{"formula": "tetragonal cobalt aluminum boride Co8Al3B", "sg": "#89", "xc": "OFR2", "density of states within about 0.4 eV of the Fermi energy [states/eV per atom]": 0.972, "spin polarization around the Fermi energy [%]": -60.04, "largest local spin magnetic moment μ_spin [μ_B]": 1.293}
{"formula": "tetragonal lithium magnesium bismuth arsenide Li2Mg2BiAs", "sg": "#115", "case": "Cu substituting for Mg (Cu_Mg), substituted fraction x = 1/8", "xc": "r2SCAN", "energy of substitution [eV]": 1.87}
{"formula": "hexagonal LaPd2Ga intermetallic", "sg": "#194", "case": "(10-10) slab, 11.4-Å-thick slab", "xc": "HSE06", "work function Φ [eV]": 3.33}
{"formula": "monoclinic Cd3Hg5Be2S2Te8", "sg": "#6", "xc": "PET-OMAD-S (machine-learned potential)", "highest zone-center phonon frequency of the computed cell [cm⁻¹]": 462.4, "ΔH_mix relative to Cd4BeSTe4 (R3m) and Hg4BeSTe4 (R3m) [meV/atom]": -2.427}
{"formula": "MgNiO2", "sg": "Pmmm", "case": "Cu substituting for Ni, 1 in 8", "xc": "SOGGA11", "M_tot per cell [μ_B]": 1, "largest local spin magnetic moment μ_spin [μ_B]": 1.276}
{"formula": "TaSn2S2Se4", "sg": "P3m1", "case": "neutral Se-on-S antisite (next to 3 Sn), 36-atom cell, from the pure elements", "xc": "PET-OMat-S (machine-learned potential)", "remark": "doubtful: it includes the strain energy of another functional's geometry", "formation enthalpy [eV]": 0.14}
{"formula": "PbCl2", "case": "(001) film, about 9 Å thick, with F for the outermost Cl", "xc": "HSE06@PBE", "calculated lowest direct band-gap energy E_dir [eV]": 4.978}
{"formula": "tetragonal VCr3 intermetallic", "sg": "#123", "case": "Nb substituting for vanadium (Nb_V), substituted fraction x = 1/8", "xc": "HSE06", "density of states within about 0.4 eV of the Fermi energy [states/eV per atom]": 0.443}